Simulation summary

SnGe2W3O15 (space group Cm)
functional: PBE
remark: doubtful: it includes the strain energy of another functional's geometry
energy of mixing from SnWO5 and GeWO5 in the Cm structure: -0.022 meV/atom

potassium gold tin germanide K2Au8Sn3Ge (space group Fmm2)
functional: PBE
computed band gap: 0.0 eV

YTeF (space group R-3m), neutral Y vacancy (next to 6 Te), 24-atom cell, from the pure elements
functional: PET-MAD-S 1.6+D3(BJ) (machine-learned potential)
defect formation energy: 6.2 eV

lithium aluminum sulfide LiAlS2 (space group P3m1), neutral Al antisite on the S site (next to 3 Al and 1 Li), 36-atom cell, μi = μi(pure element)
functional: PBE+D4
remark: doubtful: it includes the strain energy of another functional's geometry
defect formation energy: 5.0 eV

lanthanum ruthenium phosphide LaRu4P12 (space group Im-3), Ir dopant on a Ru site, 1 of 8 replaced
functional: SevenNet-0 (machine-learned potential)
substitution energy: -0.2 eV

In5As2Sb3 (space group Cm), neutral In vacancy (site 5 of 5), 30-atom cell, from the pure elements
functional: r²SCAN+D3(BJ)
remark: doubtful: it includes the strain energy of another functional's geometry
defect formation energy: 3.0 eV

Sn4HfGe3N8 (space group Pm)
functional: PET-OMat-S (machine-learned potential)
volume: 15 Å³ per atom

molybdenum thallium telluride Mo3TlTe3 (space group P6_3/m), (0001) surface plane, 9.1 Å thin film
functional: PBE
electron affinity: 4.3 eV